Calculated properties

LaAlS3 in No. 15 by r2SCAN+rVV10 -> D_calc 3.54 g/cm³, energy above the lowest-energy combination of other phases 61 meV atom⁻¹, atomization energy per atom 5.32 eV/atom
NiNb7V7AsO32 in No. 1 by r2SCAN+U -> D_calc 5.34 g/cm³, energy above the lowest-energy combination of other phases 40 meV atom⁻¹
K2Ir8BeAl5Ge2 in No. 139 by r2SCAN+rVV10 -> D_calc 10.64 g/cm³, energy above the lowest-energy combination of other phases 72 meV atom⁻¹, atomization energy per atom 5.88 eV/atom, electronic DOS g(E_F) 0.38 per eV per atom
Ni5Pt6 in No. 1 by DFT-r2SCAN -> D_calc 16.38 g/cm³, energy above the lowest-energy combination of other phases 48 meV atom⁻¹, atomization energy per atom 5.30 eV/atom, electronic DOS g(E_F) 0.79 per eV per atom
Os2BeSi2 in No. 139 by DFT-PBEsol -> D_calc 12.25 g/cm³, energy above the lowest-energy combination of other phases 76 meV atom⁻¹, electronic DOS g(E_F) 0.15 per eV per atom
Hf2N2Te in I4/mmm by DFT-PBEsol -> D_calc 10.22 g/cm³, energy above the lowest-energy combination of other phases 100 meV atom⁻¹, electronic DOS g(E_F) 0.20 per eV per atom
ZnBe4Te5 in No. 160 by DFT-r2SCAN -> D_calc 5.16 g/cm³, energy above the lowest-energy combination of other phases 24 meV atom⁻¹, atomization energy per atom 3.26 eV/atom
rhombohedral CaUO4 by DFT-r2SCAN -> D_calc 7.44 g/cm³, energy above the lowest-energy combination of other phases -122 meV atom⁻¹, atomization energy per atom 6.63 eV/atom [experiment: density 7.45 g/cm³]
Na3GaSiO5 in No. 33 by DFT-r2SCAN -> D_calc 3.23 g/cm³, energy above the lowest-energy combination of other phases 30 meV atom⁻¹, atomization energy per atom 4.82 eV/atom
V7N6 in R-3 by DFT-r2SCAN -> D_calc 6.24 g/cm³, energy above the lowest-energy combination of other phases 101 meV atom⁻¹, atomization energy per atom 5.92 eV/atom, electronic DOS g(E_F) 0.18 per eV per atom
CuGeSbTe in No. 156 by r2SCAN+rVV10 -> D_calc 5.98 g/cm³, energy above the lowest-energy combination of other phases 55 meV atom⁻¹, atomization energy per atom 3.38 eV/atom, electronic DOS g(E_F) 0.22 per eV per atom
Li2PdPtIn in No. 160 by DFT-r2SCAN -> D_calc 9.18 g/cm³, energy above the lowest-energy combination of other phases 76 meV atom⁻¹, atomization energy per atom 3.62 eV/atom, electronic DOS g(E_F) 0.35 per eV per atom
GeRuO4 in No. 65 by DFT-r2SCAN -> D_calc 6.57 g/cm³, energy above the lowest-energy combination of other phases 61 meV atom⁻¹, atomization energy per atom 5.03 eV/atom
Tc3C2 in No. 166 by DFT-r2SCAN -> D_calc 9.86 g/cm³, energy above the lowest-energy combination of other phases 66 meV atom⁻¹, atomization energy per atom 6.81 eV/atom, electronic DOS g(E_F) 0.33 per eV per atom
YScN2 in No. 166 by DFT-r2SCAN -> D_calc 5.17 g/cm³, energy above the lowest-energy combination of other phases 59 meV atom⁻¹, atomization energy per atom 6.44 eV/atom
Li4Zn27TeO32 in No. 81 by DFT-r2SCAN -> D_calc 5.34 g/cm³, energy above the lowest-energy combination of other phases 81 meV atom⁻¹, atomization energy per atom 3.77 eV/atom
NaBiO3 in No. 12, without spin polarization by r2SCAN+rVV10 -> D_calc 6.32 g/cm³, atomization energy per atom 3.71 eV/atom [experiment: NaBiO3 (R-3): density 6.5 g/cm³ (given as relative density)]
layered perovskite Sr2Nb2O7 in No. 36 by DFT-r2SCAN -> D_calc 5.15 g/cm³, energy above the lowest-energy combination of other phases -9 meV atom⁻¹, atomization energy per atom 6.50 eV/atom [experiment: density 5.206 g/cm³ (from XRD lattice parameters)]
Ti15Ga5Sn4 in No. 63 by DFT-r2SCAN -> D_calc 6.04 g/cm³, energy above the lowest-energy combination of other phases 32 meV atom⁻¹, atomization energy per atom 4.51 eV/atom, electronic DOS g(E_F) 0.40 per eV per atom
KNi2TiO3(AsO4) in No. 148 by r2SCAN+U -> D_calc 4.21 g/cm³, energy above the lowest-energy combination of other phases 4 meV atom⁻¹
K14Pb17O24 in No. 1 by DFT-r2SCAN -> D_calc 6.12 g/cm³, energy above the lowest-energy combination of other phases 26 meV atom⁻¹, atomization energy per atom 3.68 eV/atom
SiTeS in No. 24 by r2SCAN+rVV10 -> D_calc 3.74 g/cm³, energy above the lowest-energy combination of other phases 46 meV atom⁻¹, atomization energy per atom 3.84 eV/atom
Ga7Se10 in C2 by r2SCAN+rVV10 -> D_calc 4.77 g/cm³, energy above the lowest-energy combination of other phases 34 meV atom⁻¹, atomization energy per atom 3.50 eV/atom
Sc2Zr8O19 in No. 115 by r2SCAN+rVV10 -> D_calc 5.70 g/cm³, energy above the lowest-energy combination of other phases 71 meV atom⁻¹, atomization energy per atom 7.56 eV/atom